Calculated properties

[CCSD(T) with measured sublimation enthalpies] reaction Mo(PhEt)2(g) + 2 chd(g) → Mo(s) + 2 cyclo[C(CHCH2)CHCHCHCHCH](g) + 2 cyclo[CH2CH2CH2CH2CHCH](g), PhEt: ethylbenzene, chd: 1,3-cyclohexadiene: 298 K reaction enthalpy = -1.29 eV